When zinc blende MgS is calculated with OFR2, the ΔEf is -1.47 eV atom⁻¹. Experiment gives MgS (Fm-3m) a formation enthalpy of -346 kJ/mol (298.15 K).
When RbAg₂SbS₄ (P3₂21) is calculated with BLYP (remark: it relaxed far from the starting structure), the ΔEf is -0.44 eV atom⁻¹.